Within HSE, Ca6Al3Si8N18 (space group P1) is found to have a theoretical minimum direct energy gap of 1.58 eV.
Al4ZrSc3 (space group No. 51) was studied in r²SCAN, where its ΔHf equals -0.46 eV per atom.
Within r²SCAN, Al6Ga2Co (space group No. 189) is found to have a real part ε1 of the complex permittivity for 633 nm light of -4.7 and an imaginary part of the dielectric constant at a wavelength of 633 nm of 47.
Within r²SCAN, Au4RhSc (space group No. 12) is found to have a number of electrons in occupied 3d states per Sc atom of 1.8, a centroid of the occupied Sc 3d PDOS (EF = 0) of -3.09 eV, a number of electrons in occupied 4d states per Rh atom of 8.6, a centroid of the occupied Rh 4d PDOS (EF = 0) of -1.81 eV, a number of electrons in occupied 5d states per Au atom of 9.7 and a centroid of the occupied Au 5d PDOS (EF = 0) of -4.79 eV.
Cr4Y2Si3C3 (space group No. 15) was studied in r²SCAN, where its yttrium 4d density of states at the Fermi energy per eV per yttrium atom equals 0.16, its chromium 3d density of states at the Fermi energy per eV per chromium atom equals 0.36, its silicon 3p density of states at the Fermi energy per eV per silicon atom equals 0.10 and its carbon 2p density of states at the Fermi energy per eV per carbon atom equals 0.058.
HfS2O8 (space group No. 62) was studied in r²SCAN, where its energy above hull (E_hull) equals 0.0 meV per atom, its cohesive energy per atom equals 5.24 eV per atom, its ρ_calc equals 4.82 g cm⁻³ and its formation energy E_f calculated with spin–orbit coupling (SOC) equals -2.054 eV per atom.
InZnCuSc (space group No. 216) was studied in r²SCAN, where its ΔHf equals -0.33 eV per atom.
Within r²SCAN, RuNi2Ta2 (space group No. 127) is found to have a N(EF) of 0.60 per eV per atom.